rev-vdW-DF2//r2SCAN+rVV10 predicts that the reaction Zr(NMe2)4 → C8H23N4Zr* + H* (by C-H scission; Zr(NMe2)4 = tetrakis(dimethylamido)zirconium) on bare ruthenium(0001) (simulation cell cross-section 1.01 nm²) (remark: not checked against measurements) has a reaction energy to the adsorbed products, relative to the separated reactants of -3.81 eV.